Compound  Symmetry  System  Method  Remark  Result
CdAg3  P-6m2  -  PBEsol  doubtful  mean Fermi velocity 11.63 10⁵ m/s
LaLuNb2O8  Cm  -2% biaxial strain in the (001) plane  PBEsol  -  volume 12.9 Å³ per atom
Hg2ZnSSe2  Imm2  -  PBEsol  without LO-TO splitting  highest zone-center phonon 261 cm⁻¹
Cd4HgSe5  R3m  -  PBEsol  -  volume 28.3 Å³ per atom
Ir7Cd  Fm-3m  -  PET-MAD-S 1.6 (machine-learned potential)  -  longitudinal speed of sound in a polycrystal 4.742 km/s; transverse speed of sound in a polycrystal 2.664 km/s; elastic Debye temperature 360.6 K
Ti3AlB  Pm-3m  -  PET-OMat-S (machine-learned potential)  without LO-TO splitting  highest zone-center phonon 705 cm⁻¹
PbB2SiO6  R-3  -  r2SCAN  -  lowest optical phonon at the zone centre (negative if imaginary) 94.88 cm⁻¹; mean electronic relative permittivity 3.657; long-wavelength refractive index (mean over directions) 1.912; birefringence (extraordinary less ordinary index) -0.042
Mg2YRu2  I4/mmm  -  HSE06  -  magnetic moment 0.48 μB per atom
Mo3S3SeTe2  Cm  -  rVV10  -  hole mass (harmonic mean over directions) 1.029 m_e
TaRuCo  P63/mmc  -  MS2  -  density of states within about 0.2 eV of the Fermi level 0.593 states/eV per atom
Cs2Rb3H5  C2/m  -  r2SCAN  -  mean distance from the Rb site to its first shell of neighbours 2.919 Å
Ba2CaMgC4O12  Pm  -  SevenNet-l3i5+D3(BJ) (machine-learned potential)  without LO-TO splitting  highest zone-center phonon 1506 cm⁻¹